DFT results

- monoclinic HfO2, Pd_Hf, charge +2, spin 1, about C1 symmetry, nucleus: O with 3 Hf at 2.03 to 2.19 Å, 2.7 Å from the atom with the most spin: HSE06 hybrid DFT integrated p spin density inside the atomic PAW sphere 0.061 electrons
- β-Ga2O3, V_Ga–Ca_Ga pair, on Ga bonded to 4 O at 1.84 Å on average and Ga bonded to 4 O at 1.84 Å on average, magnetization 3 μB per cell at charge +3 and 4 μB per cell at charge +2: r2SCAN meta-GGA (remark: it has rearranged away from the named sites; the same atoms are lower as another defect; the spin is unsure; one charge is never the lowest (negative U); one charge would lose its carrier to a band) configuration coordinate displacement ΔQ for the +3/+2 transition 4.13 amu^½ Å, largest atom displacement on changing charge state, +3/+2 0.65 Å
- (101)-oriented alpha-cristobalite SiO2 with 4.9 Q3 Si-OH surface sites per nm², loss peak (mostly the O-H stretch of hydrogen-bonded OH bonded to Si) in the infrared difference spectrum (after less before, reacting groups only, field normal to the surface, 20 cm-1 line width) of the step O-HfCl3* + iPrOH → O-HfCl2(OiPr)* + HCl (earlier: HfCl4 binds at O-H and loses Cl as HCl), 1.6 nm² per periodic cell: r2SCAN+rVV10 (remark: not checked against measurements; the product may have lower forms) IIR lost per cell (one line of equal height) 110 km/mol
- bare CoSi2(111), ending in a Si-Co-Si trilayer, ordered monolayer of the thiol C6H6S (R-SH → RS* + ½ H2, R = phenyl), molecules packed at 4.1 per nm², 2 to a cell: optB88-vdW on rev-vdW-DF2 geometries (remark: not checked against measurements) per-molecule reaction energy ΔEr (from the uncoated surface and gaseous reactant, ΔEr < 0 favorable) -1.53 eV
- the reaction SiH2Cl2* → SiHCl2* + H* on Co/Si-terminated CoSi(100) precovered with 4.3 PF3 per nm², 1.17 nm² cell: rev-vdW-DF2 (remark: not checked against measurements) energy of reaction with all species adsorbed separately -0.10 eV
- holmium-doped tetragonal HfO2 (space group P42/nmc) with Ho on 12.5% of its cation sites and compensating vacancies on 3.12% of its O sites, σ = 0, single SQS configuration, Hf28Ho4O62: GGA-PBEsol (remark: the same calculation in r2SCAN+rVV10 missed its lab check; the tetragonal cell is distorted, and is tetragonal only on average; the cell is held, and may deform if free) mean static dielectric constant at fixed strain 30.2, smallest principal value of εr^S (static) 28.0, intermediate principal value of the clamped static dielectric tensor 30.4, largest principal static dielectric constant at fixed strain 32.1
- the reaction HfI4(g) + 4 SiH4(g) → HfSi2(s) + 2 SiI2(g) + 8 H2(g): optB88-vdW//rev-vdW-DF2 (remark: this method missed its lab check, putting depositions too far uphill) ΔE_elec of reaction 3.17 eV, free energy of reaction, ΔGr, at 200 °C and a partial pressure of 1 bar for each gas 0.12 eV, free energy of reaction, ΔGr, at 300 °C and a partial pressure of 1 bar for each gas -0.45 eV, free energy of reaction, ΔGr, at 400 °C and a partial pressure of 1 bar for each gas -1.05 eV
- amorphous In-Ga-Zn oxide (In:Ga:Zn = 1:2:1), In atom (bonded to 6 O; 2.25 Å from the defect) at an O vacancy with one H 3.9 Å away (charge -1; as H on metal; the missing O was bonded to 1 In, 2 Ga and 1 Zn; the metals nearest to the vacant site are Ga at 1.8 Å, In at 2.0 Å, In at 2.2 Å, Zn at 2.5 Å and In at 3.2 Å): HSE06 on r2SCAN geometries (remark: such values missed their lab check, which had only other elements; a learned potential made the glass; the structure isn't a minimum in HSE06; metals trap two of the electrons, and in HSE06 such forms are almost never as stable as charge +1) nuclear quadrupole interaction constant C_Q(¹¹⁵In) -140 MHz
- Ge-I, In_Ge–Al_Ge pair, M_tot = 0 μ_B at q = 0, M_tot = 1 μ_B at q = -1: HSE06 + one-dimensional multiphonon theory (remark: the pair isn't bound at some charges; the carrier changes its orbital on the way; from an extrapolated curve; near or past the s-wave limit, so it only shows fast capture; such values missed their lab check badly, and real capture can be far faster) hole capture cross section by direct multiphonon emission at 300 K for the defect in charge state -1 2.6e-13 cm², hole capture cross section by direct multiphonon emission at 150 K for the defect in charge state -1 5.8e-13 cm², hole capture cross section by direct multiphonon emission at 450 K for the defect in charge state -1 1.6e-13 cm², direct multiphonon hole capture coefficient at 300 K for the defect in charge state -1 4.9e-06 cm³/s, activation energy of the hole capture cross section near 300 K for charge state -1 -0.03 eV
- unmodified AlN (10-10) surface, ordered monolayer of the thiol C6HF5S (R-SH → RS* + H*, R = pentafluorophenyl, H* on a surface anion), molecules packed at 2.59 per nm², 2 to a cell: rev-vdW-DF2 (remark: this kind of calculation missed its lab check) monolayer thickness (top atom of the uncoated surface to top atom of the molecules, excluding H) 5.4 Å
- OSG network (SiCOH) of composition Si32C16O48H32 whose bridging units are 25% CH2, reaction Si-C + HBr → Si-Br + H-C of one molecule with one Si-C bond, scission of one 1.87 Å bond chosen for its low-lying transition state, with 2 O and 2 C around the attacked silicon and 2 H and 2 Si around the leaving carbon, whose other bonds lie 109°, 110° and 111° from it: rev-vdW-DF2 on r2SCAN+rVV10 geometries (remark: not checked against measurements; the glass is a bond-switching model) initial-state energy (molecule next to the bond) referenced to the free gas and the bare glass -0.49 eV
- cubic Mo in Im-3m, #229, substitutional Cu-P pair (both on Mo sites), separated by 3.29 Å, their lattice sites by 3.15 Å, 4 host atoms adjacent to both, 108-site supercell: r2SCAN meta-GGA excess relaxation volume of the pair over the two separated defects combined 0.0 Å^3, largest displacement among the host lattice atoms 0.06 Å, q_Bader(Cu) -0.41 e, d_min(Cu-Mo) 2.68 Å, off-centre shift of copper relative to its lattice site 0.13 Å, q_Bader(P) -1.03 e